Simulation summary

When the band of the Si-O stretch of O bonded to Ga and Si (one mode per cell) at the reacting site after the step O-H* + Si(OEt)4 → O-Si(OEt)3* + EtOH on amorphous InGaZnO4 with 6.9 OH per nm² (1.2 nm² cell) is calculated with rev-vdW-DF2 (remark: one small patch, and a learned potential made the glass; the product may have lower forms), the mean bond length ⟨r⟩ of the stretching bonds is 1.616 Å. When an O atom (bonded to 3 Ga; 3.09 Å from the defect) at an O vacancy (charge +2; the missing O was bonded to 4 Ga; nearest metals Ga at 2.1 Å, Ga at 2.1 Å, Ga at 2.3 Å, Ga at 2.4 Å and Ga at 3.1 Å) in Ga₂O₃ with an amorphous structure is calculated with r²SCAN (remark: not checked against measurements; a learned potential made the glass; without the cell's charged background, about 0.2 eV higher per unit of positive charge; with the core hole its sign may differ), the initial-state O 1s binding energy relative to the average for oxygen in the defect-free film is 0.64 eV and the initial-state O 1s core-level shift (CLS) from the same atom's binding energy in the pristine structure is 0.33 eV. When the etch reaction NiF2(s) + HBr(g) → NiFBr(g) + HF(g) of NiF₂(s) (P42/mnm) is calculated with HSE06-D3(BJ)//r2SCAN+rVV10 (remark: only r2SCAN+rVV10 has a lab check's verdict), the overall energy of reaction per atom etched is 2.51 eV. We ran GGA-PBEsol on the band of the N-C stretch of CH3 bonded to N (mixed with the N-C stretch of CH2 bonded to C and N; C-C stretch of CH3 bonded to C; the higher in wavenumber of 2 such; one mode per cell) at the reacting site after the step N-H* + Hf(NEtMe)4 → N-Hf(NEtMe)3* + HNEtMe on low-cristobalite SiO₂(101) (NH₂ coverage: 4.9 nm⁻²) (1.6 nm² cell) (remark: not checked against measurements; one of several forms of this termination; the product may have lower forms; rough, from few k-points) and found that its infrared intensity per cell, sum of the two in-plane polarizations is 40 km/mol. We ran harmonic transition-state theory on r2SCAN+rVV10//rev-vdW-DF2 on Si₂H₆_ads → 2 SiH₃_ads on Ru(0001) (initial acac coverage 1.9 nm⁻²) (1.59 nm² cell, acac: acetylacetonate) (remark: the same calculation in rev-vdW-DF2 missed its lab check on clean surfaces' barriers; an adsorbate has partly split; it may split as it lands; the barrier may be too high, as the path starts above the reactants' lowest state; an earlier saddle may be higher) and found that its log10 of the forward rate constant in s⁻¹ at 200 °C is 2.5, its log10 of the forward rate constant in s⁻¹ at 300 °C is 4.3 and its log10 of the forward rate constant in s⁻¹ at 400 °C is 5.5. We ran one-shot HSE06 on r2SCAN+rVV10 orbitals and geometries on a free-standing (100) film of 8 cation layers cut from anatase (I41/amd) TiO2 (2×1 cell, with 2 × (3 O replaced by 2 N) on each face per 72 Å² cell) (remark: not checked against measurements; these methods wrongly put other TiO2 phases below rutile) and found that its E_rel (ref. bulk P42/mnm rutile + free NH₃ + free H₂O, T = 0 K) is 661.5 meV per cation and its energy of the parent bulk crystal relative to bulk rutile (P42/mnm) is -90.5 meV per cation. We ran DD-PBE0 on HSE06 geometries on Zn on Si's site next to interstitial Ni in diamond cubic Si (Fd-3m) (charge 0, spin 1, about C3v symmetry, nucleus: Ni with 1 Zn at 2.30 Å and 6 Si at 2.48 to 2.59 Å, part of the defect and with the most spin) (remark: not checked against measurements; the ground state is unsure) and found that its nuclear quadrupole coupling constant e²qQ/h of ⁶¹Ni is 11.6 MHz. When Hf(NMe2)4 adsorbed on bare tetragonal SrTiO3(001), TiO2-ended (coverage 0.83 per nm², intact) is calculated with ωB97M-V//r2SCAN+rVV10 (remark: not checked against measurements; partly dissociated, with a bond stretched by over 18%; the real surface's reconstruction is left out; at best metastable, as a reacted form is lower in r2SCAN+rVV10; a bond of the surface opens), the adsorbate binding energy E_b (more negative = stronger binding) is -4.88 eV. We ran ωB97M-V//ωB97X-D3(BJ) on the addition WO₂Cl₂(g) + H₂S(g) → WO(OH)(SH)Cl₂(g) and found that its quantum tunnelling correction factor at 100 °C from the Eckart model for the highest transition state is 6.8, its quantum tunnelling correction factor at 200 °C from the Eckart model for the highest transition state is 3, its quantum tunnelling correction factor at 300 °C from the Eckart model for the highest transition state is 2 and its quantum tunnelling correction factor at 400 °C from the Eckart model for the highest transition state is 1.7. When Sn on La's site in hexagonal La2O3 (P-3m1) (net spin 0 μB at charge +1 and 1 μB at charge 0, in a metastable form at charge +1) is calculated with DD-r2SCAN + one-dimensional multiphonon theory with HSE06 coupling (remark: one charge is never the lowest (negative U); the host also self-traps holes; such values missed their lab check badly, and real capture can be far faster), the direct non-radiative multiphonon capture cross-section for holes at room temperature, defect initially in charge state 0 is 3.4e-24 cm². When a stack of MoSe2, MoSe2 and WSe2 (bottom to top) in AbA BcB CbC stacking (sites lettered from the bottom, anions in capitals, strained to a common lattice) is calculated with optB86b-vdW (remark: not checked against measurements; sensitive to the choice of valence shells), the interlayer binding energy per interface is 25.18 meV Å⁻². We ran harmonic transition-state theory on optB88-vdW//rev-vdW-DF2 on SiH₃CH₃* dissociating to CH₃* + SiH₃* on Si/Ti-terminated C54 TiSi₂(131) in the a < b < c axis convention (remark: the same calculation in rev-vdW-DF2 missed its lab check on barriers; a lower path, on which other bonds change too, may exist) and found that its log10 of the forward rate constant in s⁻¹ at 200 °C is -0.5, its log10 of the forward rate constant in s⁻¹ at 300 °C is 1.7, its log10 of the forward rate constant in s⁻¹ at 400 °C is 3.2, its base-10 logarithm of the per-site reverse rate constant in s⁻¹ at 300 °C and unit coverages is -0.8 and its log10 of the reaction probability per incident gas molecule at 300 °C is -5.3. We ran RPBE ΔSCF on r2SCAN+rVV10 geometries on a Si atom (bonded to H and 3 C) of intact adsorbed SiHMe3 on distorted form of the adsorbate-free c-TaN(100) surface (coverage 0.65 per nm²) (remark: not checked against measurements; the thin slab distorts; the surface is metastable, as it has a lower form; the slab is probably too thin, so it may be 0.4 eV off; at best metastable, as a reacted form is lower; the hole is probably overscreened in this small cell) and found that its core-level Si 2p3/2 binding-energy shift (relative to Si bonded to H and 3 C in gaseous SiHMe3, after adding the adsorbate-free surface's work function) is -1.02 eV. We ran HSE06 on r2SCAN geometries on an O atom (bonded to 3 Ga; 3.19 Å from the defect) at an O vacancy holding one H (charge +1; as H on metal; the missing O was bonded to 1 In and 2 Ga; nearest metals Ga at 1.6 Å, In at 2.3 Å, Ga at 2.7 Å, Ga at 2.9 Å and Ga at 3.2 Å) in amorphous In-Ga oxide (In:Ga = 1:5) (remark: such values missed their lab check; a learned potential made the glass; includes a lasting rearrangement of the glass) and found that its ¹⁷O quadrupole coupling C_Q (eQV_zz/h) is 4.19 MHz. We ran GGA-PBEsol on the band of the O-H stretch of hydrogen-bonded OH bonded to two Al (one mode per cell) at the reacting site after the step O-H* + RuCp2 → O-Ru(C5H5)* + CpH on hydroxylated α-Al₂O₃(0001) with a bridging OH density of 15.3 nm⁻² (1.4 nm² cell) (remark: not checked against measurements; the product may have lower forms; rough, from few k-points) and found that its infrared intensity per cell, sum of the two in-plane polarizations is 750 km/mol. When a Zn atom (bonded to 5 O; 3.70 Å from the defect) at interstitial H (charge +1; as a hydroxyl; nearest metals Zn at 2.2 Å, Zn at 2.3 Å, Zn at 2.5 Å, Zn at 2.8 Å and Zn at 2.9 Å) in amorphous In-Zn-O with In:Zn = 1:5 is calculated with r²SCAN (remark: not checked against measurements; a learned potential made the glass; without the cell's charged background, about 0.2 eV higher per unit of positive charge; with the core hole its sign may differ), the initial-state Zn 1s binding energy relative to the average for zinc in the defect-free film is 0.05 eV and the initial-state Zn 1s core-level shift (CLS) from the same atom's binding energy in the pristine structure is 0.14 eV. We ran r²SCAN on an O atom (bonded to 4 In; 2.76 Å from the defect) (the higher in coupling of 2 such) at an O vacancy (charge +2; the missing O was bonded to 4 In; nearest metals In at 2.3 Å, In at 2.4 Å, In at 2.5 Å, In at 2.8 Å and Zn at 3.4 Å) in amorphous In-Zn-O with In:Zn = 2:1 (remark: such values missed their lab check; a learned potential made the glass) and found that its ¹⁷O quadrupole coupling C_Q (eQV_zz/h) is -1.62 MHz and its asymmetry parameter η of the electric field gradient tensor is 0.55. When interstitial S (Sᵢ) in cubic Pt (Fm-3m) (another low site, S next to 6 Pt, 1.97 Å from the nearest ideal Pt site) is calculated with RPBE on rescaled r2SCAN geometries (remark: not checked against measurements; run without spin, though r2SCAN would give the crystal moments; the small cell strains the interstitial, raising its energy), the relative energy E_rel with respect to the site most favoured by r2SCAN (S with 4 neighbouring Pt, no zero-point correction) is 0.08 eV. When the 180° polarization domain wall on the (100) plane of orthorhombic Zr₀.₇₅Hf₀.₂₅O₂ (space group No. 29, Pca2_1) (with the tetragonal pattern reversed and the polar layers in register, cations ordered with one Hf in each 12-atom cell) is calculated with HSE06 on r2SCAN+rVV10 geometries (remark: not checked against measurements; the functionals may have ended in unlike forms of the wall), the σ_DW is 287.9 mJ/m². We ran optB88-vdW//rev-vdW-DF2 on Ir(CH₂CHCH₂)₃ on CH₂CHCH₂-precovered Ir(111) (3.1 CH₂CHCH₂/nm²) (1.61 nm² cell) (remark: the same calculation in rev-vdW-DF2 missed its lab check on clean surfaces) and found that its adsorption energy ΔE_ads (exothermic negative) is -0.89 eV and its ΔE_ads relative to the clean surface (positive = weaker adsorption) is 0.52 eV. We ran HISS on Zr on Hf's site next to Zr on Hf's site in monoclinic HfO2 (P21/c) (net spin 0 μB at charge 0 and 1 μB at charge -1) (remark: from an extrapolated curve; such barriers missed their lab check, and real ones can be far lower) and found that its E_b (Marcus), electron capture, q = 0 is 0.09 eV. We ran HISS on C on Si's site with added F near the interface of nitrided SiO2 on the polar faces of 4H-SiC (3.2 Å into the 4H-SiC from interface 1, the Si face, (0001), of 4H-SiC against nitrided SiO2) (remark: one site in one model; not checked against measurements) and found that its passivation reaction energy referenced to F₂ molecules, with the Fermi level at midgap of 4H-SiC (negative = exothermic) is -1.13 eV and its ΔE_pass for HF → 1/2 H₂ passivation (exothermic < 0), E_F at midgap of 4H-SiC is 1.92 eV. We ran RPBE on cubic SrF₂ (Fm-3m) (fluorite-type structure, in shear on (111) along [11-2], other stresses relaxed) (remark: past the first instability in r2SCAN) and found that its true shear stress at a shear strain of 24.5% is 5.57 GPa, its true shear stress at a shear strain of 25.4% is 5.50 GPa, its true shear stress at a shear strain of 26.2% is 5.33 GPa and its true shear stress at a shear strain of 28% is 4.75 GPa. We ran r²SCAN on Br migration by the interstitial mechanism in Ti2N (P42/mnm) (at the highest saddle for diffusion in three dimensions, Br next to 6 Ti and 3 N, host N displaced off the lattice sites) and found that its energy quantum of the softest of the three localised bromine vibrations with the host held fixed is 19 meV, its intermediate ħω of the three localized Br modes in a rigid host lattice is 29 meV and its ħω_max of the three Br modes (fixed host) is 38 meV. We ran rev-vdW-DF2 on the band of the C-H stretch of CH3 bonded to N (mixed with the symmetric C-H stretch of CH3 bonded to Si; the higher in wavenumber of 2 such; one mode per cell) at the reacting site after the step SiMe3(NMe2) → SiMe3* + NMe2* on W(110), with half a layer of O in threefold hollows (2×1) (1.1 nm² cell) (remark: not checked against measurements; the product may have lower forms) and found that its infrared intensity per cell for polarization perpendicular to the surface is 17 km/mol. We ran DD-PBE0 on H interstitial in 3:1:2 (In:W:Zn) amorphous In-W-Zn oxide (Fermi level at the conduction band minimum, against ½H2) (remark: a learned potential made the glass; not checked against measurements; single trapped electrons weren't searched, and may be lower in hybrids) and found that its standard deviation over samples of the formation energy at the most stable site, charge +1 is 0.19 eV and its std. dev. over samples of E_form at the lowest-energy site (charge -1, hydride sites only at charge -1) is 0.19 eV. When the intermediate in the aqueous cleavage of the Si-O bond of Si(CH3)2(OH)-OSi(OH)3 (a cluster model of a low-k organosilicate) by HF2⁻ with NH4⁺ (3 further explicit waters, etchant at 1 mol/L, its parts already together, associative path; at this point: adduct) is calculated with B3LYP-D4/C-PCM, the r(Si–O_leaving) is 1.670 Å, the d(Si–F) of the new bond is 1.886 Å and the angle between the newly bound group and the leaving group at the reaction center is 87 deg. We ran RPBE on rescaled r2SCAN geometries on an unsupported 0.74-nm-thick nanosheet with (100) faces, made of orthorhombic Ni₂Si (Pnma) (18 atomic layers, both faces Ni-terminated and cut 0.63 Å above the next Ni layer, 300 K, current along [010]) (remark: not checked against measurements) and found that its ballistic Landauer conductance per unit width at μ − E_F = -0.2 eV is 8.14 G₀/nm, its ballistic Landauer conductance per unit width at μ − E_F = -0.1 eV is 7.26 G₀/nm, its ballistic Landauer conductance per unit width at μ − E_F = +0.1 eV is 6.02 G₀/nm and its ballistic Landauer conductance per unit width at μ − E_F = +0.2 eV is 5.34 G₀/nm. We ran GGA-PBEsol on interstitial C diffusion in Au (path: the lowest for long-range travel) and found that its E_m is 0.52 eV. When an O vacancy neighboring a substitutional Ti impurity at the Hf site (VO–TiHf) in hafnon (HfSiO₄) (charge -1, spin 1/2, about Cs symmetry, nucleus: O with 1 Si at 1.61 Å, 1 Ti at 2.13 Å and 1 Hf at 2.20 Å, 2.13 Å from the atom with the most spin, mean of 2 alike) is calculated with PBEsol on HSE06 geometries (remark: the sign means little, as η is near 1), the ¹⁷O quadrupole coupling constant is 2.78 MHz. We ran DD-PBE0 on HSE06 geometries on S on a lattice site neighboring N on a lattice site (SC–NC) in diamond (C) (charge +2, spin 1/2, about C3v symmetry, nucleus: C with 4 C at 1.52 to 1.54 Å, 5.35 Å from the atom with the most spin, mean of 3 alike) and found that its ¹³C Fermi contact term a is 7.67 MHz, its b(¹³C) (where A∥ = a + 2b) is 1.00 MHz and its net spin within the atom's Voronoi cell is 0.007 electrons. When a substitutional Fe impurity at the Ga site neighboring a substitutional F impurity at the N site (FeGa–FN) in GaN (charge +2, spin 5/2, about Cs symmetry, nucleus: Ga with 4 N at 1.93 to 1.97 Å, 3.1 Å from the atom with the most spin, mean of 2 alike) is calculated with DD-PBE0 on HSE06 geometries (remark: the isotropic part lacks core polarization), the ⁶⁹Ga isotropic hyperfine coupling is 4.97 MHz and the b(⁶⁹Ga) (axial hf term, A∥ = a + 2b) is 1.22 MHz.